defect chalcopyrite mercury indium selenide, elements: metals
functional: r2SCAN+rVV10
energy cost of the most favourable interchange of two atoms of different species: 0.22 eV

cubic ordered Mg₀.₇₅Cd₀.₂₅S (P4̄3m, no. 215), elements: metals
functional: HSE06
energy cost of the most favourable interchange of two atoms of different species: 0.01 eV

cubic ordered In₀.₇₅Al₀.₂₅P (P4̄3m, no. 215), elements: metals
functional: HSE06
energy cost of the most favourable interchange of two atoms of different species: -0.02 eV